RuO4 adsorbed on hydroxylated rutile SnO2(110), with 4.7 terminal OH and 4.7 bridging OH per nm² (coverage 0.78 per nm², intact) was studied in r2SCAN+rVV10, where its shortest hydrogen bond (O-H···O, from the surface's H to the acceptor) equals 2.23 Å and its largest change in Ru-O bond length on adsorption equals 0.004 Å.